HSE06 on r2SCAN geometries predicts that an O atom (bonded to 1 In and 2 Ga; 3.76 Å from the defect) at an O vacancy holding one H (charge -1; as H on metal; the missing O was bonded to 3 In and 1 Zn; nearest metals Zn at 1.6 Å, In at 1.9 Å, In at 2.4 Å, In at 2.4 Å and Ga at 3.5 Å) in a-InGaZnO<sub>4</sub> (remark: such values missed their lab check; a learned potential made the glass; metals trap two of the electrons, and in HSE06 such forms are almost never as stable as charge +1) has a C_Q(¹⁷O) of 4.03 MHz.
HSE06-D3(BJ)//r2SCAN+rVV10 predicts that the etch step (*O)GeF3 + HCl(g) → *OH + GeClF3(g) (HCl breaking the last Ge-O back bond; once the site has reacted with 2 HF; Ge in place of the reacting Si atom; the site also has a dative bond to *OH) on α-cristobalite SiO<sub>2</sub>(101) surface with 4.9 single silanols/nm² (1.63 nm² cell) has a computed energy gap E<sub>g</sub> of the thin slab with its surface states prior to the reaction of 6.71 eV, an energy of the highest occupied state of the initial slab, referenced to vacuum of -8.94 eV, a slab LUMO energy vs. vacuum before the reaction step of -2.24 eV, a computed thin-slab E<sub>gap</sub> incl. surface states after reaction and desorption of any volatile product of 7.46 eV, a highest occupied energy level of the slab relative to vacuum after the reaction step and removal of any gaseous product of -9.00 eV and a vacuum-aligned lowest unoccupied level of the product slab, free of gaseous products of -1.54 eV.
RPBE ΔSCF on r2SCAN+rVV10 geometries predicts that a surface Ir atom (bonded to 9 Ir, and to F of the adsorbate; 1.3 Å below the adsorbate-free surface's top heavy atom) beside intact adsorbed BF3 on O-covered Ir(111) (0.25 ML, fcc sites, 2×2) (coverage 0.98 per nm²) (remark: its lab check passed, but had no case like this; a bond of the surface opens) has a BE(Ir 4f7/2) relative to the Fermi edge with single-line experimental calibration of 60.51 eV and a binding energy offset of the iridium 4f7/2 photoemission peak from the substrate's own peak of -0.30 eV.
r2SCAN + a Boltzmann size-effect model predicts that δ-Pd2Al3 in P-3m1 ((10-11) top surface, current along [-12-10], single crystal with fully diffuse surfaces) (remark: not checked against measurements; its bulk resistivity comes from a calculation that missed its lab check) has a resistivity at 295 K for a film thickness of 5 nm of 17.1 μΩ cm, a resistivity at 295 K for a film thickness of 10 nm of 11.8 μΩ cm and a resistivity at 295 K for a film thickness of 20 nm of 8.84 μΩ cm.
r2SCAN+rVV10 gives atomic Cl adsorbed on hydroxylated monoclinic HfO2(-111), with 2.3 terminal OH and 2.3 bridging OH per nm² (coverage 0.76 per nm²) a substrate deformation energy E<sub>def</sub>,sub of 0.47 eV, an interaction energy between the distorted adsorbate and distorted surface of -1.86 eV, a nonlocal dispersion contribution to the adsorption energy of -0.16 eV, a ΔZPE of adsorption of 0.03 eV and a highest harmonic vibrational frequency of the adsorbate of 257 cm⁻¹.
RPBE-D3//r2SCAN+rVV10 predicts that SiMe3(OMe) adsorbed on hydroxylated α-Al2O3(0001), with 15.3 bridging OH per nm² (coverage 0.73 per nm², intact) (remark: not checked against measurements) has an electronic adsorption energy ΔE<sub>ads</sub>, exothermic negative of -0.77 eV.
BEEF-vdW on rescaled rev-vdW-DF2 geometries gives Al in place of one Ni atom 1.4 Å below the Al-terminated NiAl(100) surface (remark: the same calculation in rev-vdW-DF2 missed its lab check on pure metals) an E<sub>seg</sub> (vs. equivalent site 4.3 Å deep, negative when this site is preferred) of -0.10 eV.
LAK on r2SCAN geometries predicts that Zn-doped GaN (P63mc, 6.25% of Ga sites substituted, 2.7×10²¹ cm⁻³) (periodic array of neutral dopants, at the undoped r2SCAN lattice, no spin-orbit coupling) (remark: the same calculation in HSE06 missed its lab check) has a computed E<sub>g</sub>(doped) − E<sub>g</sub>(undoped), taken between host-like band edges of -0.154 eV.